| Formula | System | Functional | Remark | Highest stable charge state [e] | Lowest stable net charge [e] |
|---|---|---|---|---|---|
| zinc blende CdTe | oxygen interstitial | r2SCAN+rVV10 with HSE06 band edges | a lower state may be missing; a further charge may be stable | 0.00 | -2 |